Calculated properties

At the HISS level, interstitial F in amorphous In-Ga oxide (In:Ga = 3:1) (at a site where it rests at charge -1 as a fluoride ion, with F bonded to In at 2.20 Å, In at 2.25 Å, Fermi level at the conduction band minimum, against ½F2) (remark: a learned potential made the glass; not checked against measurements; one site in one model) shows a defect formation energy E^f[X^q] for q = -1 of -3.63 eV.
At the PBEsol + defect scattering theory level, the point defect O<sub>i</sub> in Mo<sub>3</sub>Si (trimolybdenum silicide) [Pm-3n] (remark: not checked against measurements) shows a residual resistivity increase per at.% of defects, dilute limit of 14.0 μΩ cm per at.%.